Computed values

crystal & symmetry & case & method & result \\
\hline
NbW3Se7Te & P3m1 & +3% uniaxial strain along [1-100] & r2SCAN+D3(BJ) & density of states within about 0.4 eV of the Fermi level 0.237 states/eV per atom; energy relative to the unstrained cell 8.393 meV/atom; uniaxial stress, positive in tension 4.302 GPa \\
La3Ni2Sn7 & Cmmm & -1.6% uniaxial strain along [010] & r²SCAN & density of states within about 0.4 eV of the Fermi level 0.398 states/eV per atom; uniaxial stress, positive in tension -1.932 GPa \\
HfNb6P4 & P-6m2 & - & r²SCAN & density of states within about 0.4 eV of the Fermi level 0.683 states/eV per atom \\
Ti6C3N2 & C2/m & -3% biaxial strain in the (010) plane & HSE06 & density of states within about 0.4 eV of the Fermi level 0.259 states/eV per atom \\
Sb3Te4 & P63/m & - & HSE06 & density of states within about 0.4 eV of the Fermi level 0.438 states/eV per atom \\
triclinic CuPd$_{2}$CaSrGe$_{3}$ & P1, No. 1 & under uniaxial strain of -1% in the [001] direction & PBEsol & density of states within about 0.4 eV of the Fermi level 0.545 states/eV per atom; energy relative to the unstrained cell 0.329 meV/atom; uniaxial stress, positive in tension -0.526 GPa \\
orthorhombic Ni$_{4}$PdCoPt$_{2}$Si$_{4}$ & Fmm2, No. 42 & - & HSE06 & density of states within about 0.4 eV of the Fermi level 0.240 states/eV per atom \\
orthorhombic InCuAg$_{2}$S$_{4}$ & Aem2, No. 39 & - & N12 & density of states within about 0.4 eV of the Fermi level 0.674 states/eV per atom \\